First-principles data

1. fluorine atom adsorbed on the Ni/Si termination of NiSi(010), axis convention b < a < c, θ(F) = 1.7 nm⁻², most favourable site: BEEF-vdW on rescaled rev-vdW-DF2 geometries (remark: the same calculation in rev-vdW-DF2 missed its lab check on pure metals) energy of HF(g) → adsorbed F + ½ H2(g), negative if exothermic -1.58 eV
2. C_ad on the (0001) face of Ti, most favorable site, 1.9 C atoms nm⁻²: rev-vdW-DF2 (remark: this method missed its lab check on pure metals; magnetic, but relaxed without spin) E_ad for CH4(g) → C(ad) + 2 H2(g) (E_ad < 0 exothermic) 0.39 eV
3. one H2O molecule on suspended graphene containing a double vacancy whose 4 edge atoms are replaced by N: rev-vdW-DF2 on r²SCAN+rVV10 geometries (remark: r2SCAN+rVV10 missed its lab check on the few such cases measured; the molecule can also react with the sheet) adsorption energy at the physisorption minimum (negative for binding) -0.460 eV
4. single H2 molecule + free-standing monolayer h-BN with an 16-atom, four-ring pyrene-shaped pore and 10 rim atoms each terminated by one H, inequivalent top and bottom sides of the relaxed defect, top assigned to one of them by convention: r²SCAN+rVV10 (remark: r2SCAN+rVV10 missed its lab check on the few such cases measured) adsorption energy in the physisorption well on the upper side, negative if bound -0.059 eV
5. atomic P on the N-terminated ε-TaN(10-11) surface, most favorable site, 1.2 P atoms nm⁻²: rev-vdW-DF2 (remark: this method missed its lab check on pure metals) binding energy of P to the surface with respect to gaseous PH3 minus 3/2 H2 (negative when exothermic) -2.10 eV
6. atomic B on the Mo/Si-terminated tetragonal MoSi2(110) surface, most favorable site, 1.9 B atoms nm⁻²: rev-vdW-DF2 (remark: this method missed its lab check on pure metals) binding energy of B to the surface with respect to gaseous BH3 minus 3/2 H2 (negative when exothermic) -0.35 eV
7. (111)B-oriented InAs with a clean 2×2 surface, reaction GaCl(g) → GaCl* (adsorption of a growth species), 1.92 nm² supercell: rev-vdW-DF2//r²SCAN+rVV10 (remark: not checked against measurements; a bond of the slab itself opens) energy of adsorption (negative when energetically favourable) -0.61 eV
8. atomic N on the Al-terminated γ-TiAl(110) surface, indices of the four-atom cell, 1.5 N atoms/nm², most stable site: r²SCAN+rVV10 on rescaled rev-vdW-DF2 geometries (remark: the same calculation in rev-vdW-DF2 missed its lab check on pure metals; the slab may have a lower magnetic state) binding energy of N to the surface with respect to gaseous NH3 minus 3/2 H2 (negative when exothermic) -1.21 eV
9. Si_ad on the (110) face of Cu, most favorable site, 1.8 Si atoms nm⁻²: BEEF-vdW on rescaled rev-vdW-DF2 geometries (remark: the same calculation in rev-vdW-DF2 missed its lab check on pure metals) adsorption energy of Si referenced to solid Si, negative if exothermic -0.06 eV
10. adatom of fluorine on the IrSi(011) surface terminated by silicon atoms, axis convention b < a < c, θ(F) = 1.3 nm⁻², most favourable site: RPBE on rescaled rev-vdW-DF2 geometries (remark: the same calculation in rev-vdW-DF2 missed its lab check on pure metals) energy of HF(g) → adsorbed F + ½ H2(g), negative if exothermic -1.45 eV
11. adatom of sulfur on the NiSi2(111) surface terminated by silicon atoms, most favorable site, 2.0 S atoms nm⁻²: BEEF-vdW on rescaled rev-vdW-DF2 geometries (remark: the same calculation in rev-vdW-DF2 missed its lab check on pure metals) S adsorption energy E_ads referenced to gas-phase H2S minus H2 (negative values are exothermic) -0.87 eV